Simulation summary

DFT-r2SCAN predicts that orthorhombic MgHg3Se2Te2 [Cmm2] (remark: doubtful: the gap is so narrow that the bands may be inverted) has a hole conductivity effective mass (directional harmonic mean) of 0.109 m0.